crystal & system & method & remark & vacuum work function [eV] \\
\hline
Bi$_{2}$In$_{3}$SbTe$_{9}$ & neutral Bi monovacancy in a sheet, simulation box of 30 atoms & GGA-PBEsol & doubtful & 4.73 \\